BaAc₂S₄ (I-42d); HSE06; calculated bandgap energy: 3.37 eV
Zr2Ta3Os2Ir3 (Immm); PBE; calculated bandgap energy: 0.00 eV
SrCu₂As₄ (I4/mmm); HSEsol; calculated bandgap energy: 0.00 eV
Li₂ZnSiSe₄ (Pc); DD-r²SCANH with spin-orbit coupling; calculated bandgap energy: 4.26 eV
K₃Ag₃Bi₂ (R-3m), start: HSE06; GW (G₀W₀@HSE06); calculated bandgap energy: 1.71 eV
K₂NaAlP₂ (Ibam); HSE06; calculated bandgap energy: 2.50 eV
B19′ ZrCu; r2SCAN; calculated bandgap energy: 0.00 eV
Cs₂CdV₂O₆Cl₂ (Cm); HSE06; calculated bandgap energy: 4.18 eV
Rb₂BeSiS₄ (C2); PBE; calculated bandgap energy: 3.22 eV
Li₂CrF₄ (C2/m); r²SCAN+U; calculated bandgap energy: 3.16 eV
NaInS₂ (R-3m); DD-r²SCANH with spin-orbit coupling; calculated bandgap energy: 3.41 eV; vs lab value: band gap 2.3 eV
LaErO₃ (Pnma); PBE (remark: 4f levels left out); calculated bandgap energy: 4.40 eV